Computed values

When gaseous Fe(CO)2(NO)2 (name: dicarbonyldinitrosyliron) is calculated with ωB97M-V//ωB97X-D3(BJ) (remark: spin-contaminated), the cation relaxation energy (E$_{relaxed}$ − E$_{neutral}$ geometry) is -1.09 eV and the ΔE$_{relax}$ (anion, neutral geometry → anion geometry) is -0.78 eV.
We ran ωB97M-V//ωB97X-D3(BJ) on gaseous SiF3(OiPr) (name: trifluoro(isopropoxy)silane) and found that its cation relaxation energy (E$_{relaxed}$ − E$_{neutral}$ geometry) is -0.93 eV.